α-cristobalite SiO2(101) with 4.9 Si-CH3 per nm², etch step (*O)3Si(CH3) + HF(g) + NH3(g) → (*O)2SiF(CH3) + *OH + NH3(g) (HF breaking the Si-O back bond, with NH3 as the proton's relay), 1.63 nm² cell / transition-state theory on HSE06-D3(BJ)//r2SCAN+rVV10 (remark: r2SCAN+rVV10 missed its lab check on barriers; the saddle may be that of another motion) / log10 of the rate constant of crossing the barrier in s⁻¹ (from the adsorbed state, 25 °C) -11.7 / log10 of the rate constant of crossing the barrier in s⁻¹ (from the adsorbed state, 250 °C) -2.0 / log10 of the rate constant of crossing the barrier in s⁻¹ (from the adsorbed state, 600 °C) 3.1
H/Ge(111) at a coverage of one H on every top-layer Ge atom, etch step (*Ge)SiH2F + HF(g) + H2O(g) → *GeH + H2O(g) + SiH2F2(g) (HF breaking the last Si-Ge back bond, with H2O as the proton's relay), supercell cross-section 1.25 nm² / transition-state theory on rev-vdW-DF2//r2SCAN+rVV10 (remark: r2SCAN+rVV10 missed its lab check on barriers) / log10 of the rate constant of crossing the barrier in s⁻¹ (from the adsorbed state, 25 °C) 0.0 / log10 of the rate constant of crossing the barrier in s⁻¹ (from the adsorbed state, 250 °C) 4.2 / log10 of the rate constant of crossing the barrier in s⁻¹ (from the adsorbed state, 600 °C) 6.4